First-principles data

## scission of a ring bond in cyclo[CCCH2CHCCCHCH]*, yielding CCH2CHCCCHCHC*, on Ir(100)
harmonic transition-state theory on rev-vdW-DF2 results
remark: this method missed its lab check on barriers
log10 k_fwd (s⁻¹) at 200 °C: 1.0
log10 k_fwd (s⁻¹) at 300 °C: 3.2
log10 k_fwd (s⁻¹) at 400 °C: 4.8
log10 of the reverse rate constant in s⁻¹ at 300 °C: -4.2

## reaction MoH2Cp2* → MoH2(Cp)* + (Cp)* on Mo/N-terminated β-Mo2N(001)
harmonic transition-state theory on optB88-vdW//rev-vdW-DF2 results
remark: the same calculation in rev-vdW-DF2 missed its lab check on barriers; an adsorbate's ring lies on the surface, and has nearly left its metal; it probably has a faster way to split
log10 k_fwd (s⁻¹) at 200 °C: 12.8
log10 k_fwd (s⁻¹) at 300 °C: 12.9
log10 k_fwd (s⁻¹) at 400 °C: 13.0

## the reaction MoH2Cp2* + O* → MoH2(Cp)* + cyclo[CH(O)CHCHCHCH]* on Mo(110) precovered with 6.8 O per nm², 1.75 nm² cell
harmonic transition-state theory on RPBE//rev-vdW-DF2 results
remark: an adsorbate's ring lies on the surface, and has nearly left its metal; the barrier may be far too high, as the path may not begin at the reactant's lowest pose; the barrier may be too low, as DFT didn't follow the whole path; DFT didn't follow the whole path; may be too fast, as any rise to the separated fragments isn't counted
log10 of the site-normalized forward rate constant in s⁻¹ at unit coverages, 200 °C: -6.2
log10 of the site-normalized forward rate constant in s⁻¹ at unit coverages, 300 °C: -2.9
log10 of the site-normalized forward rate constant in s⁻¹ at unit coverages, 400 °C: -0.6

## reaction Ru(CH2CHCHCH2)(PhEt)* → Ru(cyclo[C(CHCH3)CHCHCHCHCH])(CH2CHCHCH2)* + H* on Ru(0001) precovered with 7.5 NH per nm², 1.59 nm² cell, PhEt: ethylbenzene
harmonic transition-state theory on RPBE//rev-vdW-DF2 results
remark: an adsorbate's ring lies on the surface, and has nearly left its metal; the layer has a lower arrangement that the search missed; may be too fast, as any rise to the separated fragments isn't counted; the reactant is unbound in this method, so this means little
log10 k_fwd (s⁻¹) at 200 °C: 5.3
log10 k_fwd (s⁻¹) at 300 °C: 6.6
log10 k_fwd (s⁻¹) at 400 °C: 7.5

## elementary step Ni(CH2CHCH2)2(ads) → Ni(CH2CHCH2)(CH2CCH2)(ads) + H(ads) on CH2CHCH2-precovered (2.9 nm⁻²) δ-Ni2Si(100) with Ni termination, indexed in the b < a < c setting, periodic surface cell of 1.05 square nanometres
harmonic transition-state theory on optB88-vdW//rev-vdW-DF2 results
remark: the same calculation in rev-vdW-DF2 missed its lab check on clean surfaces' barriers; the layer rearranges into a higher form than its reference, and a lower one may exist; may be too fast, as any rise to the separated fragments isn't counted
log10 k_fwd (s⁻¹) at 200 °C: -0.7
log10 k_fwd (s⁻¹) at 300 °C: 1.6
log10 k_fwd (s⁻¹) at 400 °C: 3.2
common logarithm of the reaction probability per surface collision from the gas phase at 300 °C, layer blocking not included: -8.7

## the reaction NH2* + O* → NH* + OH* on Si/Ti-terminated C54-TiSi2(131) (axes a < b < c)
harmonic transition-state theory on RPBE//rev-vdW-DF2 results
remark: a much lower path may exist
log10 of the site-normalized forward rate constant in s⁻¹ at unit coverages, 200 °C: -0.6
log10 of the site-normalized forward rate constant in s⁻¹ at unit coverages, 300 °C: 1.8
log10 of the site-normalized forward rate constant in s⁻¹ at unit coverages, 400 °C: 3.5
log10 of the backward rate constant in site⁻¹ s⁻¹ at 300 °C and unit coverages: 1.2

## reaction SiH4* → SiH3* + H* on Si-terminated PtSi(011) (axes b < a < c) precovered with 3.8 CH3 per nm², periodic surface cell of 1.58 square nanometres
harmonic transition-state theory on optB88-vdW//rev-vdW-DF2 results
remark: the same calculation in rev-vdW-DF2 missed its lab check on clean surfaces' barriers
log10 k_fwd (s⁻¹) at 200 °C: 4.4
log10 k_fwd (s⁻¹) at 300 °C: 5.6
log10 k_fwd (s⁻¹) at 400 °C: 6.5
log10 of the backward rate constant in site⁻¹ s⁻¹ at 300 °C and unit coverages: -3.1
common logarithm of the reaction probability per surface collision from the gas phase at 300 °C, layer blocking not included: -5.4

## reaction Ni(EtCp)2* + O* → Ni(EtCp)* + cyclo[C(CH2CH3)(O)CHCHCHCH]* on Ni(111)
harmonic transition-state theory on rev-vdW-DF2 results
remark: this method missed its lab check on barriers; the path may rise further; only an estimate, as no saddle converged
log10 of the site-normalized forward rate constant in s⁻¹ at unit coverages, 200 °C: 7.1
log10 of the site-normalized forward rate constant in s⁻¹ at unit coverages, 300 °C: 8.0
log10 of the site-normalized forward rate constant in s⁻¹ at unit coverages, 400 °C: 8.5
log10 of the backward rate constant in site⁻¹ s⁻¹ at 300 °C and unit coverages: 2.5

## H-elimination step cyclo[CH(O)CHCHCH2CHCH]* → cyclo[CH(O)CHCHCHCHCH]* + H* on an Rh(100) slab
harmonic transition-state theory on optB88-vdW//rev-vdW-DF2 results
remark: the same calculation in rev-vdW-DF2 missed its lab check on barriers
log10 k_fwd (s⁻¹) at 200 °C: 8.8
log10 k_fwd (s⁻¹) at 300 °C: 9.6
log10 k_fwd (s⁻¹) at 400 °C: 10.2
log10 of the backward rate constant in site⁻¹ s⁻¹ at 300 °C and unit coverages: 4.5

## CH4(ads) → CH3(ads) + H(ads) over CH3-precovered (6.8 per nm²) Co/Si-terminated CoSi(100), periodic surface cell of 1.17 square nanometres
harmonic transition-state theory on optB88-vdW//rev-vdW-DF2 results
remark: the same calculation in rev-vdW-DF2 missed its lab check on clean surfaces' barriers
log10 k_fwd (s⁻¹) at 200 °C: -0.5
log10 k_fwd (s⁻¹) at 300 °C: 1.3
log10 k_fwd (s⁻¹) at 400 °C: 2.7
common logarithm of the reaction probability per surface collision from the gas phase at 300 °C, layer blocking not included: -9.9

## the reaction CH3CNHCH2* → CH3CNHCH* + H* on Co/Si-terminated CoSi2(110)
harmonic transition-state theory on rev-vdW-DF2 results
remark: this method missed its lab check on barriers
log10 k_fwd (s⁻¹) at 200 °C: 7.4
log10 k_fwd (s⁻¹) at 300 °C: 8.6
log10 k_fwd (s⁻¹) at 400 °C: 9.4
log10 of the backward rate constant in site⁻¹ s⁻¹ at 300 °C and unit coverages: 9.1

## reaction Mo(N(CH3)2)* + H* → Mo* + HN(CH3)2* on Mo/Si-terminated tetragonal MoSi2(110)
harmonic transition-state theory on r2SCAN+rVV10//rev-vdW-DF2 results
remark: the same calculation in rev-vdW-DF2 missed its lab check on barriers; the saddle is only one stage's, and another may be higher; DFT didn't follow the whole path
log10 of the site-normalized forward rate constant in s⁻¹ at unit coverages, 200 °C: 1.8
log10 of the site-normalized forward rate constant in s⁻¹ at unit coverages, 300 °C: 3.6
log10 of the site-normalized forward rate constant in s⁻¹ at unit coverages, 400 °C: 4.9
log10 of the backward rate constant in site⁻¹ s⁻¹ at 300 °C and unit coverages: 9.3

## reaction Sc(Me-amd)Cp2* → Sc(Me-amd)(Cp)* + (Cp)* on Al/Sc-terminated Al3Sc(111) precovered with 2.5 CH3CH(CH2)CH3 per nm², 2.03 nm² cell, Me-amd: N,N'-dimethylacetamidinate
harmonic transition-state theory on r2SCAN+rVV10//rev-vdW-DF2 results
remark: the same calculation in rev-vdW-DF2 missed its lab check on clean surfaces' barriers; the barrier may be far too high, as the path may not begin at the reactant's lowest pose; the barrier may be far too high, as the top wasn't joined to the reactant; no saddle, as the path falls straight to the products; may be too fast, as any rise to the separated fragments isn't counted
log10 k_fwd (s⁻¹) at 200 °C: -2.3
log10 k_fwd (s⁻¹) at 300 °C: 0.3
log10 k_fwd (s⁻¹) at 400 °C: 2.1

## adsorbed H2 reacting with adsorbed Cl to give adsorbed HCl and adsorbed H on Si-terminated HfSi(210) (axes b < c < a)
harmonic transition-state theory on optB88-vdW//rev-vdW-DF2 results
remark: the same calculation in rev-vdW-DF2 missed its lab check on barriers; freeing the products takes more than this barrier; a reactant or product has no intact minimum
log10 of the site-normalized forward rate constant in s⁻¹ at unit coverages, 200 °C: -3.6
log10 of the site-normalized forward rate constant in s⁻¹ at unit coverages, 300 °C: -0.7
log10 of the site-normalized forward rate constant in s⁻¹ at unit coverages, 400 °C: 1.3

## reaction MoH(Cp)* → MoH* + (Cp)* on Si-terminated Mo5Si3(110)
harmonic transition-state theory on RPBE//rev-vdW-DF2 results
remark: the saddle has no imaginary mode on a rigid slab
log10 k_fwd (s⁻¹) at 200 °C: -16.8
log10 k_fwd (s⁻¹) at 300 °C: -11.5
log10 k_fwd (s⁻¹) at 400 °C: -7.9
log10 of the backward rate constant in site⁻¹ s⁻¹ at 300 °C and unit coverages: 10.7

## reaction Cu(CF2C(O)CHC(CF3)O)(cod)* → Cu(CF2C(O)CHC(CF3)O)* + cod* on Al/Cu-terminated η2-CuAl(001) (axes b < c < a), cod: 1,5-cyclooctadiene
harmonic transition-state theory on rev-vdW-DF2 results
remark: this method missed its lab check on barriers; only an estimate, as no saddle converged
log10 k_fwd (s⁻¹) at 200 °C: 3.5
log10 k_fwd (s⁻¹) at 300 °C: 5.1
log10 k_fwd (s⁻¹) at 400 °C: 6.3
log10 of the backward rate constant in site⁻¹ s⁻¹ at 300 °C and unit coverages: 1.0

## AlFI2* → AlI2* + F* on the Al-terminated Ni2Al3(10-11) surface
harmonic transition-state theory on RPBE//rev-vdW-DF2 results
log10 k_fwd (s⁻¹) at 200 °C: 8.2
log10 k_fwd (s⁻¹) at 300 °C: 8.9
log10 k_fwd (s⁻¹) at 400 °C: 9.5
log10 of the backward rate constant in site⁻¹ s⁻¹ at 300 °C and unit coverages: 9.6
log10 of the fraction of gas-phase collisions with the surface that lead to reaction at 300 °C: 0.0

## Al(C2H5)2Cl* → Al(C2H5)2* + Cl* on the Al-terminated NiAl(100) surface
harmonic transition-state theory on RPBE//rev-vdW-DF2 results
log10 k_fwd (s⁻¹) at 200 °C: 11.5
log10 k_fwd (s⁻¹) at 300 °C: 11.7
log10 k_fwd (s⁻¹) at 400 °C: 11.9
log10 of the backward rate constant in site⁻¹ s⁻¹ at 300 °C and unit coverages: 8.4
log10 of the fraction of gas-phase collisions with the surface that lead to reaction at 300 °C: 0.0

## the reaction Ni(EtCp)2* → Ni(EtCp)* + (EtCp)* on Ni/Si-terminated NiSi(111) precovered with 2.6 H per nm², 1.54 nm² cell
harmonic transition-state theory on RPBE//rev-vdW-DF2 results
remark: DFT didn't follow the whole path; may be too fast, as any rise to the separated fragments isn't counted
log10 k_fwd (s⁻¹) at 200 °C: -4.1
log10 k_fwd (s⁻¹) at 300 °C: -1.1
log10 k_fwd (s⁻¹) at 400 °C: 1.0

## Ti(CH3)Cl* → TiCl* + CH3* on Al-terminated Al3Ti(110) with 5.7 Al(CH3) nm⁻² preadsorbed, periodic surface cell of 1.4 square nanometres
harmonic transition-state theory on optB88-vdW//rev-vdW-DF2 results
remark: the same calculation in rev-vdW-DF2 missed its lab check on clean surfaces' barriers; the layer has a lower arrangement that the search missed; the saddle has no imaginary mode on a rigid slab; the search may have missed a lower arrangement of the layer
log10 k_fwd (s⁻¹) at 200 °C: 5.6
log10 k_fwd (s⁻¹) at 300 °C: 6.9
log10 k_fwd (s⁻¹) at 400 °C: 7.8

## NH3(ads) → NH2(ads) + H(ads) on Al/Cu-terminated θ-CuAl2(101)
harmonic transition-state theory on rev-vdW-DF2 results
remark: this method missed its lab check on barriers
log10 k_fwd (s⁻¹) at 200 °C: 4.8
log10 k_fwd (s⁻¹) at 300 °C: 6.2
log10 k_fwd (s⁻¹) at 400 °C: 7.1
log10 of the backward rate constant in site⁻¹ s⁻¹ at 300 °C and unit coverages: 2.8
log10 of the fraction of gas-phase collisions with the surface that lead to reaction at 300 °C: -2.5

## reaction HfH(cyclo[CCHCHCHCH])(NH)Cl* → HfH(cyclo[CCHCHCHCH])Cl* + NH* on Hf/N-terminated HfN(100)
harmonic transition-state theory on optB88-vdW//rev-vdW-DF2 results
remark: the same calculation in rev-vdW-DF2 missed its lab check on barriers
log10 k_fwd (s⁻¹) at 200 °C: -4.8
log10 k_fwd (s⁻¹) at 300 °C: -1.7
log10 k_fwd (s⁻¹) at 400 °C: 0.6
log10 of the backward rate constant in site⁻¹ s⁻¹ at 300 °C and unit coverages: 10.1

## reaction Ir(CH3C(O)CHC(CH2)O)(acac)* → Ir(acac)* + CH3C(O)CHC(CH2)O* on Si-terminated IrSi(011) (axes b < a < c), acac: acetylacetonate
harmonic transition-state theory on RPBE//rev-vdW-DF2 results
remark: the barrier may be far too high, as the path may not begin at the reactant's lowest pose
log10 k_fwd (s⁻¹) at 200 °C: 8.2
log10 k_fwd (s⁻¹) at 300 °C: 9.3
log10 k_fwd (s⁻¹) at 400 °C: 10.0
log10 of the backward rate constant in site⁻¹ s⁻¹ at 300 °C and unit coverages: 3.3

## the reaction Zr(CH3)Br3* → ZrBr3* + CH3* on Al-terminated D023-ZrAl3(110)
harmonic transition-state theory on RPBE//rev-vdW-DF2 results
remark: the saddle has no imaginary mode on a rigid slab
log10 k_fwd (s⁻¹) at 200 °C: 8.7
log10 k_fwd (s⁻¹) at 300 °C: 9.7
log10 k_fwd (s⁻¹) at 400 °C: 10.3
log10 of the backward rate constant in site⁻¹ s⁻¹ at 300 °C and unit coverages: 10.1

## surface reaction SiH2I2_ad → SiHI2_ad + H_ad on Si-terminated Mo3Si(110) in the presence of 7.4 coadsorbed Br per nm², periodic surface cell of 1.35 square nanometres
harmonic transition-state theory on RPBE//rev-vdW-DF2 results
remark: the layer rearranges into a higher form than its reference, and a lower one may exist; only an estimate, as no saddle converged; the reactant is unbound in this method, so this means little
log10 k_fwd (s⁻¹) at 200 °C: -8.6
log10 k_fwd (s⁻¹) at 300 °C: -4.9
log10 k_fwd (s⁻¹) at 400 °C: -2.3

## SiH2I2* → SiHI2* + H* on CsCl-type RuSi(110), Ru/Si termination, 3.1 PF3 per nm² precoverage, periodic surface cell of 0.97 square nanometres
harmonic transition-state theory on rev-vdW-DF2 results
remark: this method missed its lab check on clean surfaces' barriers; it may split as it lands
log10 k_fwd (s⁻¹) at 200 °C: 12.6
log10 k_fwd (s⁻¹) at 300 °C: 12.7
log10 k_fwd (s⁻¹) at 400 °C: 12.8

## reaction Pt(CH3)3(Cp)* → Pt(CH3)3* + (Cp)* on Pt(111)
harmonic transition-state theory on rev-vdW-DF2 results
remark: this method missed its lab check on barriers; only an estimate, as no saddle converged
log10 k_fwd (s⁻¹) at 200 °C: 7.5
log10 k_fwd (s⁻¹) at 300 °C: 8.5
log10 k_fwd (s⁻¹) at 400 °C: 9.1
log10 of the backward rate constant in site⁻¹ s⁻¹ at 300 °C and unit coverages: -12.1
log10 of the fraction of gas-phase collisions with the surface that lead to reaction at 300 °C: 0.0

## bond-breaking step that turns adsorbed SiH2Cl into adsorbed SiH2 plus chlorine adatom on Si/Ti-terminated Ti5Si3(0001)
harmonic transition-state theory on optB88-vdW//rev-vdW-DF2 results
remark: the same calculation in rev-vdW-DF2 missed its lab check on barriers; the program warned about an electronic state; the barrier may be too low, as DFT didn't follow the whole path
log10 k_fwd (s⁻¹) at 200 °C: 8.8
log10 k_fwd (s⁻¹) at 300 °C: 9.5
log10 k_fwd (s⁻¹) at 400 °C: 9.9
log10 of the backward rate constant in site⁻¹ s⁻¹ at 300 °C and unit coverages: 0.5

## the reaction Si2H6* → SiH3SiH2* + H* on Si-terminated NbSi2(10-12) precovered with 16.3 F per nm², 1.53 nm² cell
harmonic transition-state theory on r2SCAN+rVV10//rev-vdW-DF2 results
remark: the same calculation in rev-vdW-DF2 missed its lab check on clean surfaces' barriers; the surface itself rearranges; it may split as it lands; the layer has a lower arrangement that the search missed; the layer rearranges into a higher form than its reference, and a lower one may exist; may include a further rebuilding of the surface
log10 k_fwd (s⁻¹) at 200 °C: -5.8
log10 k_fwd (s⁻¹) at 300 °C: -2.8
log10 k_fwd (s⁻¹) at 400 °C: -0.6

## elementary step Co(CO)4* → Co(CO)3* + CO* on CoAl(110) (Al/Co termination) precovered with 4.4 CO per nm², periodic surface cell of 0.91 square nanometres
harmonic transition-state theory on r2SCAN+rVV10//rev-vdW-DF2 results
remark: the same calculation in rev-vdW-DF2 missed its lab check on clean surfaces' barriers; an adsorbed state may be short-lived; it may split as it lands; no saddle, as the path falls straight to the products; the slab's lower magnetic state isn't used; may be too fast, as any rise to the separated fragments isn't counted
log10 k_fwd (s⁻¹) at 200 °C: 10.5
log10 k_fwd (s⁻¹) at 300 °C: 10.9
log10 k_fwd (s⁻¹) at 400 °C: 11.2

## reaction ZrI* + H* → Zr* + HI* on Si-terminated ZrSi2(021) (axes c < a < b)
harmonic transition-state theory on r2SCAN+rVV10//rev-vdW-DF2 results
remark: the same calculation in rev-vdW-DF2 missed its lab check on barriers; the path's real top is probably higher; probably too high; only an estimate, as no saddle converged
log10 of the site-normalized forward rate constant in s⁻¹ at unit coverages, 200 °C: -15.2
log10 of the site-normalized forward rate constant in s⁻¹ at unit coverages, 300 °C: -10.0
log10 of the site-normalized forward rate constant in s⁻¹ at unit coverages, 400 °C: -6.3
log10 of the backward rate constant in site⁻¹ s⁻¹ at 300 °C and unit coverages: 12.5